Computed values

RaB2SnO6 (R-3), neutral Ra vacancy, 40-atom cell
functional: optB88-vdW
net μ_spin per cell: 2 μB
largest on-site spin moment: 0.137 μB

double perovskite La2CoPtO6, Bi-on-Co substitution, 1 out of 4
functional: GGA-PBEsol
net μ_spin per cell: 8 μB
largest on-site spin moment: 2.269 μB

rhombohedral Ag1 O21 Ti7 Zn6 (R3, rhombohedral), long dopant–dopant distance
functional: r²SCAN
net μ_spin per cell: 2 μB
largest on-site spin moment: 0.722 μB
pair interaction energy (negative = attractive): -0.282 eV

monoclinic CaWO4 (calcium wolframate) (C2/c, monoclinic), Hf-on-Ca substitution, 1 out of 4
functional: MGGAC
remark: doubtful: the moment doesn't fit the electron count, so bands are partly filled on this k-mesh
net μ_spin per cell: 1.108 μB
largest on-site spin moment: 0.768 μB

scheelite-type lutetium vanadate (I4_1/a, tetragonal), Ta-on-Lu substitution, 1 out of 4
functional: LDA+U
net μ_spin per cell: 2 μB
largest on-site spin moment: 0.964 μB

rock salt columbium carbide (Fm-3m, cubic), Cr-on-Nb substitution, 1 out of 16
functional: r²SCAN
remark: doubtful
net μ_spin per cell: 1.274 μB

hexagonal Al3 In1 Te4 (P6_3mc, hexagonal), As-on-Te substitution (site 1 of 4), 1 out of 24
functional: LDA
remark: doubtful: the moment doesn't fit the electron count, so bands are partly filled on this k-mesh
net μ_spin per cell: 0.556 μB
largest on-site spin moment: 0.128 μB

trigonal Mg1 S2 Zn1 (P3m1, trigonal), Au-on-Mg substitution, 1 out of 9
functional: LDA
net μ_spin per cell: 0.964 μB
largest on-site spin moment: 0.229 μB

monoclinic P2 Rb1 S7 V1 (C2, monoclinic), neutral P self-interstitial, 33-atom host supercell
functional: r2SCAN+D3(BJ)-ATM
net μ_spin per cell: 5 μB
largest on-site spin moment: 1.781 μB

monoclinic Ba2 O9 V3 (P2_1, monoclinic), Bi-on-vanadium substitution (site 3 of 3), 1 out of 6
functional: GGA-PBEsol
net μ_spin per cell: 0.000 μB
largest on-site spin moment: 0.000 μB

wurtzite magnesium telluride, Li-on-Mg substitution, x_Li = 25%
functional: GGA-PBEsol
remark: doubtful
net μ_spin per cell: 0.438 μB
largest on-site spin moment: 0.179 μB

GeSb4Se7 (P-3m1), Cl substituting for Se (site 3 of 4), 1 in 28
functional: r2SCAN+rVV10
remark: doubtful: the moment doesn't fit the electron count, so bands are partly filled on this k-mesh
net μ_spin per cell: 0.623 μB
largest on-site spin moment: 0.041 μB

tetragonal Fr1 Li1 O4 W1 (I-4, tetragonal), neutral W vacancy, 28-atom host supercell
functional: r²SCAN
remark: doubtful: the cell's symmetry or starting geometry may have kept it from a lower structure
net μ_spin per cell: 6 μB
largest on-site spin moment: 1.274 μB

α-nickel(II) molybdate, Mg-on-Ni substitution (site 1 of 2), 1 out of 4
functional: MVS
net μ_spin per cell: 5.998 μB
largest on-site spin moment: 1.664 μB

monoclinic As2Se3 (diarsenic triselenide) (C2/m, monoclinic), Ti-on-As substitution (6-fold site), x_Ti = 12.5%
functional: r²SCAN
net μ_spin per cell: 1 μB
largest on-site spin moment: 0.825 μB

1T-hafnium(IV) sulfide (P-3m1, trigonal), Mn-on-Hf substitution, 1 out of 9
functional: rVV10
net μ_spin per cell: 3 μB
largest on-site spin moment: 2.879 μB

cubic scandium sesquioxide, Sn-on-Sc substitution (site 2 of 2), 1 out of 16
functional: r²SCAN
net μ_spin per cell: 1 μB
largest on-site spin moment: 0.220 μB

cubic MgO (magnesium monoxide) (Fm-3m, cubic), Cr-on-Mg substitution, 1 out of 27
functional: GGA-PBEsol
net μ_spin per cell: 4 μB
largest on-site spin moment: 3.207 μB

rhombohedral Sb2 Sn1 Te4 (R-3m, rhombohedral), Ti-on-Sn substitution, 1 out of 4
functional: r2SCAN+rVV10
remark: doubtful: the run may have ended in a false, metastable or unconverged electronic or spin state
net μ_spin per cell: 1.96 μB

rhombohedral Mn1 Pd1 Te1 (R3m, rhombohedral), Mg-on-Mn substitution, 1 out of 8
functional: HSE12s
net μ_spin per cell: 4.996 μB
largest on-site spin moment: 4.628 μB

palmierite-type strontium orthovanadate, Ce-on-Sr substitution (6-fold site), 1 out of 6
functional: PBEsol+SOC
net μ_spin per cell: 1.95 μB
largest on-site spin moment: 0.986 μB
maximum on-site orbital magnetic moment (absolute value): 0.980 μB

tetragonal barium molybdate(VI), Ce-on-Ba substitution, 1 out of 4
functional: GGA-PBEsol
net μ_spin per cell: 2 μB
largest on-site spin moment: 0.964 μB

tetragonal SrTiO3 (I4/mcm), neutral H interstitial, 40-atom cell
functional: WC
remark: doubtful
net μ_spin per cell: 0.001 μB
largest on-site spin moment: 0.000 μB

monazite-type lanthanum chromate(V), Cl-on-O substitution (site 1 of 4), 1 out of 16
functional: r²SCAN
net μ_spin per cell: 5 μB
largest on-site spin moment: 1.552 μB